Simulation summary

According to r2SCAN, CsRbGeBr4 [I4mm] has a calculated bandgap of 1.38 eV. At the r2SCAN level, tetragonal Cu2SrBa3O4Se2 [No. 107] shows an E_form of -2.03 eV/atom. According to GAM, MgSe [P42/mnm] (+1.6% biaxial strain in the (100) plane) has a V/N of 28.8 Å^3/atom. According to r2SCAN, orthorhombic MnSr2O3 [No. 71] (+1% uniaxial strain parallel to [010]) has a N(E) within ~0.2 eV of E_F of 0.101 states/eV per atom, a spin polarisation in the vicinity of the Fermi level of 5.13 %, a largest on-site spin moment of 3.236 Bohr magnetons, a ΔE vs. the undeformed cell of 0.852 meV per atom and a uniaxial stress (+ tensile, − compressive) of 1.980 GPa. According to LDA, Cu3Au-type SnNi3 has a N(E) within ~0.2 eV of E_F of 0.701 states/eV per atom and an avg. Fermi velocity v_F of 1.482 10⁵ m/s. According to r2SCAN+D3(BJ), triclinic AgCuSe4O10 [No. 2] has a net spin moment of 0.00 μB per atom. At the M06-HF level, ScNiAs [F-43m] (on the lattice of ScPdAs) shows a calculated smallest direct gap of 5.091 eV and a largest on-site spin moment of 0.000 Bohr magnetons. According to r2SCAN, orthorhombic AlIn3As2Sb2 [No. 25] (remark: without LO-TO splitting) has a top zone-centre optical mode of 324 cm-1.